Calculated properties

Within ωB97M-V//ωB97X-D3(BJ), gaseous Co(CH3N(CH3)NH)(acac) (acac: acetylacetonate) (remark: a ground state's spin is unsure) is found to have a doublet energy relative to the quartet state of 1.7 kJ/mol.